Calculated properties

We ran HISS on the nitrogen-on-oxygen substitutional defect in amorphous indium-gallium-zinc oxide (In:Ga:Zn molar ratio of 2:1:2) (on a threefold-coordinated O site with Ga (1.78, 1.91 Å) and In (2.15 Å) neighbors in the pristine host) (remark: a learned potential made the glass; not checked against measurements, and a related check on crystals missed; a single hole may be bound too weakly; one site in one model) and found that its effective correlation energy U is 0.49 eV.